First-principles data

Compound; Symmetry; Case; Functional; avg. NN distance r_NN [Å]; Slab thickness between the outermost nuclei [Å]; Separation of the closest pair of atoms [Å]
Sc2HfB6; P6/mmm; (10-10) surface, 14.1 Å film; r²SCAN; 2.005; 12.79; 1.642
TiW₃ intermetallic; #225; (110) surface, 11.1 Å film; r²SCAN; 2.686; 9.014; 2.625
Ir₇Rh₂ intermetallic; #162; (101̄0) surface, 8.1 Å film; r²SCAN; 2.596; 6.555; 2.570
HfTi2C2N; P3m1; (11-20) surface, 7.8 Å film; r²SCAN; 2.094; 6.331; 2.010
Pt₅Ni₄ intermetallic; #12; (001) surface, 22.7 Å film; r²SCAN; 2.577; 21.54; 2.404
Cu₂HgGeS₃Se; #8; (010) surface, 11.7 Å film; HSE; 2.283; 11.82; 2.136
CaMg4Au2; P42/mnm; (001) surface, 8.9 Å film; r²SCAN; 2.768; 6.636; 2.668
chromium aluminum carbide Cr₂AlC; #160; (112̄0) surface, 5.6 Å film; GGA-PBEsol; 2.052; 4.317; 1.864